Calculated properties

hybrid DFT (HSE06) run on (110)-oriented AgCuIn2Bi2 surface in F222, film 9.7 angstroms in thickness finished: calculated band gap = 0.0 eV
DFT (PBEsol) run on Zn7S3Se4 in Imm2 finished: conduction-band effective mass = 0.12 mₑ
HSE12s run on LaPdIn4 in P2_1/m finished: DOS near E_F (about ±0.4 eV) = 0.302 states/eV per atom
r2SCAN+rVV10 run on tetragonal SrHfO3 in I4/mcm, Mn substituting for Hf, 1 in 6 finished: net spin magnetic moment per cell = 3 μ_B, highest spin moment of any atom = 2.643 μ_B
DFT (LDA) run on Ti12Zn2AlGa in Fm-3 finished: DOS near E_F (about ±0.4 eV) = 1.225 states/eV per atom
hybrid DFT (HSE06) run on (010)-oriented YAlO3 surface in Pmc2_1, film 11.3 angstroms in thickness finished: IP = 7.0 eV
PET-OMAD-S (machine-learned potential) run on BaSr5Sn2Te8 in Amm2 finished: K_0 = 33 GPa
DFT (r2SCAN) run on (100)-oriented Pd2Ni2Zn3 surface in R-3m, film 10.0 angstroms in thickness (remark: doubtful: it includes the strain energy of another functional's geometry) finished: E_surf = 1.9 J/m2
r2SCAN+D3(BJ) run on HfTaSe2Te2 in P-1, neutral antisite tellurium on the selenium sublattice (Te_Se) (next to 2 Hf and 1 Ta), 24-atom host supercell finished: mean outward relaxation of the nearest neighbours around the defect = 0.064 Å, largest displacement magnitude among host-lattice atoms = 0.084 Å
DFT (r2SCAN) run on Ca4Fe4P4CN3 in I4mm finished: density = 4.312 g/cm³, mean nearest-neighbour (NN) spacing = 1.975 Å, cell length a = 5.149 Å, unit cell dimension c = 16.31 Å, mean nearest-neighbour distance of N = 1.641 Å, mean nearest-neighbour distance of C = 1.682 Å
HISS run on MgZn3STe3 in Amm2 finished: calculated widest DOS gap near the Fermi level E_F = 1.750 eV, calculated HOMO-LUMO gap = 1.750 eV
OFR2 run on (10-10)-oriented Y2Pt4InAl surface in P-3m1, film 11.5 angstroms in thickness finished: DOS near E_F (about ±0.2 eV) = 0.518 states/eV per atom
DFT (r2SCAN) run on (010)-oriented GaAl4As2Sb3 surface in Cm, film 4.2 angstroms in thickness finished: EA = 3.7 eV
rev-vdW-DF2 run on Mo4S7Se in P3m1, neutral Mo vacancy (site 4 of 4), 36-atom cell (remark: doubtful: the moment doesn't fit the electron count, so bands are partly filled on this k-mesh) finished: net spin magnetic moment per cell = 1.357 μ_B, highest spin moment of any atom = 0.131 μ_B
HISS run on (110)-oriented chalcopyrite CuBSe2 surface in I-42d, film 7.4 angstroms in thickness finished: calculated band gap = 2.6 eV
hybrid DFT (HSE06) run on (001)-oriented Hf2Au8Zn surface in Immm, film 6.3 angstroms in thickness (remark: doubtful: it includes the strain energy of another functional's geometry) finished: E_surf = 1.4 J/m2